First-principles data

Formula & Case & Theory & Remark & log10 of the forward rate per site in s⁻¹ at 250 °C, ignoring the reverse reaction \\
\hline
0.50 ML O/W(110) in the (2×1) phase (3-fold hollow sites) & reaction HfCl4 → HfCl3* + Cl*, 1.13 nm² cell, gas at 10 Pa & transition-state theory on optB88-vdW//r2SCAN+rVV10 & r2SCAN+rVV10 missed its lab check on sticking probabilities; no saddle was found & 4.1 \\